First-principles data

AlGaIn4P6 [Cm]
functional: DFT (PBEsol)
mean electron effective mass: 0.09 m_e

BaZrO2Cl2 [P4mm]
functional: DFT (PBEsol)
mean electron effective mass: 0.72 m_e